Calculated properties

delafossite CuGaO2 [R-3m] by r²SCANh -> E_f -1.54 eV per atom
DyPd4P3 [P4/mmm] by r2SCAN meta-GGA -> E_f -0.80 eV per atom
O3 Sn1 Zr1 [Pbam] by HSE06 hybrid DFT -> E_f -2.49 eV per atom
In2Si2O7 [C2/m] by r2SCAN meta-GGA -> E_f -2.51 eV per atom
N1 Zr1 [P6_3/mmc] by DFT (PBEsol) -> E_f -1.94 eV per atom; vs expt.: N1 Zr1 (Fm-3m): formation enthalpy = -365.3 kJ/mol (298.15 K)
Al7 Bi1 In1 La7 O24 [P1] by r²SCANh -> E_f -3.34 eV per atom
Ge6 Rh4 Y1 [I-42m] by r2SCAN meta-GGA -> E_f -0.60 eV per atom
Sc3AsS2 [Immm] by r²SCAN+rVV10 -> E_f -1.99 eV per atom
Al1 Cu3 Pt4 [I4/mmm] by r2SCAN meta-GGA -> E_f -0.48 eV per atom
N13 Sc21 [R3], no spin by r2SCAN meta-GGA -> E_f -1.62 eV per atom
S1 Se1 W1 [P-3m1] by HSE06+D3 -> E_f -0.76 eV per atom
Li1 Ni2 S2 [P-3m1] by r2SCAN meta-GGA -> E_f -0.68 eV per atom
Fe2 Ge1 O4 [Fd-3m] by r²SCAN+U -> E_f -1.72 eV per atom
CoSi3P3 [P21] by r²SCAN+rVV10 -> E_f -0.34 eV per atom
RbCaBi [P4/nmm] by r²SCAN+rVV10 -> E_f -0.88 eV per atom
Mn2Al [I4/mmm], no spin by r²SCAN+rVV10 -> E_f -0.01 eV per atom
Cr1 N48 W7 Zr24 [Cm] by r2SCAN meta-GGA -> E_f -1.41 eV per atom
O4 Pb1 Ti1 [P2/c] by HSE06 hybrid DFT -> E_f -1.96 eV per atom
KAlSe2 [I4/mcm] by r2SCAN meta-GGA -> E_f -1.32 eV per atom
Ca1 Eu2 Ga1 [P4/mmm] by r²SCAN+rVV10 -> E_f -0.30 eV per atom
Co1 Ir7 [Fm-3m] by r2SCAN meta-GGA -> E_f 0.00 eV per atom
Se4 V2 Zr1 [Cm] by r²SCAN+rVV10 -> E_f -1.29 eV per atom
Ge1 Pb1 Se2 [Pmc2_1] by optB86b-vdW -> E_f -0.37 eV per atom
La24ScTi7O48 [Cm] by HSE06 hybrid DFT -> E_f -3.42 eV per atom